Simulation summary

crystal & case & functional & remark & result \\
\hline
interstitial hydrogen near the SiO2-on-Si0.75Ge0.25(001) interface, Si0.75Ge0.25 strained to Si & 2.0 Å into the amorphous SiO2 from interface 2, bonded to 1 O at charge +1, bonded to 1 H at charge -1, Fermi level at the VBM of Si0.75Ge0.25, against H2 molecules & r2SCAN meta-GGA & one site in one model; not checked against measurements & defect formation energy in charge state +1 1.01 eV \\
P at the Σ3 (111)[1-10] symmetric tilt grain boundary of bcc Mo & substitutional at the most open Mo site, one solute per 0.69 nm² & r2SCAN meta-GGA & this method missed its lab check & energy change on moving the solute from a substitutional site in bulk Mo to the segregation site -0.36 eV \\
amorphous ternary oxide containing indium and gallium in a mole ratio of 3 to 1 & In atom (bonded to 4 O at 2.06 to 2.13 Å), pristine, quenched model 1 & r²SCAN with semicore states & such values missed their lab check, which had only other elements; a learned potential made the glass & ¹¹⁵In C_Q -199 MHz \\
one Br atom filling a single Al vacancy 2.2 Å beneath the Al/Rh-terminated (110) facet of RhAl & - & rev-vdW-DF2 & this method missed its lab check on pure metals & E_sub (Br from HBr(g) − ½H2(g), Al to Al(s)) 5.27 eV; E_segr from a like site at 4.3 Å depth to this site (negative if exothermic) -0.58 eV \\
amorphous In-Ga-Zn-O (In:Ga:Zn = 1:3:6) & O atom (neighbours Zn at 1.91 Å (which has 3 O), Zn at 2.00 Å (5 O), Zn at 2.01 Å (3 O), Zn at 2.14 Å (4 O); 2.72 Å from the defect) at an O vacancy holding two H (charge 0; as two H on metals; the missing O was bonded to 1 In, 1 Ga and 2 Zn; nearest metals Ga at 1.8 Å, Zn at 1.8 Å, Zn at 2.5 Å, In at 2.9 Å and Zn at 3.5 Å) & HSE06 ΔSCF on r²SCAN geometries & not checked against measurements; a learned potential made the glass; includes a lasting rearrangement of the glass & O 1s BE shift vs. mean O BE of the defect-free film -0.07 eV \\
the gas-phase reaction HfI4 + B(OH)(OSiH3)2 → Hf(OB(OSiH3)2)I3 + HI & second reactant: a molecular model of boron's hydroxyl; surface modeled: silica & r²SCAN-D4//ωB97X-D3(BJ) & not checked against measurements; another of the model's groups binds in the highest saddle, which may lie too low & ΔH‡ (298 K, singlet path, vs. separated reactants) 6.6 kJ/mol \\
the gas-phase dissociation SiMe3(SH) → SiMe2(SH) + CH3 & - & ωB97M-V//ωB97X-D3(BJ) & not checked against measurements & bond dissociation energy (BDE) at 0 K 3.95 eV \\
perovskite SrTiO3 with 1 Mg for Sr in 4 formula units & stress-free, space group Pm, pseudocubic axes a ≤ b ≤ c, single domain at 0 K and fixed strain & DFT (PBEsol) & the same calculation in r2SCAN+rVV10 missed its lab check; the cell is polar, so this may be a frozen ferroelectric's response; omits the quantum motion that keeps real SrTiO3 non-polar & ΔD/(ε_0 ΔE) along b between E = ±1 MV/cm 95.4; field-induced polarization along b at 1 MV/cm 8.36 μC/cm²; energy storage density at 1 MV/cm along b 3.85 J/cm³ \\
Si nitride Si-N bond cleavage by HF + H3O⁺ (SiF3-NHSiH3 cluster, water as solvent) & extra explicit H2O: 3, etchant: 1 mol/L, preassociated, mechanism: associative, path: alternative to lowest found & LC-ωPBE-D3(BJ)/SMD//B3LYP-D4 & this method missed its lab check; rough, as a constrained structure stands in for a saddle; the vibrations don't confirm a saddle; a structure keeps a stray imaginary mode; ωB97M-V's Si-N barriers are far below those from measured etch rates & activation free energy at 25 °C (largest rise from the reactants or any earlier minimum) 63.0 kJ/mol \\
gaseous Sb(SH)2 & name: bis(sulfanyl)antimony & r²SCAN-D4//ωB97X-D3(BJ) & not checked against measurements & vertical ionization potential 7.37 eV; adiabatic ionisation potential (AIP) 7.29 eV; vertical electron affinity (VEA) 1.09 eV; EA_adiab 1.74 eV; anion VDE 1.89 eV \\
reaction Al(CH3CH(CH2)CH3)* + H* → Al* + CH3CH(CH3)CH3* on Al-terminated γ-TiAl(110) & - & harmonic transition-state theory on optB88-vdW//rev-vdW-DF2 & the same calculation in rev-vdW-DF2 missed its lab check on barriers & log10 of the forward rate constant in s⁻¹ at 200 °C, per site at unit coverages -10.6; log10 of the forward rate constant in s⁻¹ at 300 °C, per site at unit coverages -6.4; log10 of the forward rate constant in s⁻¹ at 400 °C, per site at unit coverages -3.5; log10 of the site-normalized backward rate constant in s⁻¹ at unit coverages, 300 °C 0.4 \\
4H-SiC(0001):OH (1 OH per top Si) & band of the O-H stretch of hydrogen-bonded OH bonded to Si (one mode per cell) at the reacting site after the step O-H* + SiMe3(NMe2) → O-SiMe3* + HNMe2, slab model with a cell area of 1.0 nm² & r²SCAN+rVV10 & an idealized termination; the product may have lower forms & average length of the stretching bonds 0.965 Å; Cartesian interatomic force constant along the bond 47.3 eV/Å²; H-bond contact distance between H and C 2.15 Å \\
amorphous In-Ga oxide (In:Ga = 2:1) & O atom (bonded to 5 In; 2.99 Å from the defect) at interstitial H (charge +1; as a hydroxyl; nearest metals In at 2.4 Å, In at 2.6 Å, In at 2.7 Å, In at 2.7 Å and Ga at 2.9 Å) & r2SCAN meta-GGA & not checked against measurements; a learned potential made the glass; without the cell's charged background, about 0.2 eV higher per unit of positive charge; with the core hole its sign may differ & initial-state chemical shift of the O 1s binding energy from its mean in the defect-free film 0.10 eV; O 1s binding energy shift without final-state effects, relative to the same atom in the absence of the defect 0.12 eV \\
amorphous ternary oxide containing indium and zinc in a mole ratio of 1 to 3 & Zn atom (neighbours O at 1.91, 1.94, 2.01 and 2.06 Å; nearest metal Zn at 2.66 Å), pristine, quenched model 3 & LAK ΔSCF on r²SCAN geometries & not checked against measurements; a learned potential made the glass & Zn 2p BE shift vs. mean Zn BE of the defect-free film -0.45 eV \\
Y,Ce-codoped t-ZrO2 (P42/nmc) with 6.25% Y and 3.12% Ce on the cation sublattice and 1.56% of O sites vacant for charge compensation & zero stress, one Zr29Y2CeO63 special quasirandom structure (SQS) & r²SCAN+rVV10 & not checked against measurements & arithmetic mean of the Voigt and Reuss bulk moduli 194 GPa; shear modulus (Voigt–Reuss–Hill average) 65 GPa \\
rocksalt-structured AlN with 4.17% of its cation sites taken by Mg and 4.17% by Zr & zero stress, one Al44Mg2Zr2N48 special quasirandom structure (SQS) & r2SCAN meta-GGA & the same calculation in r2SCAN+rVV10 missed its lab check & energy relative to the wurtzite phase 314.3 meV per formula unit \\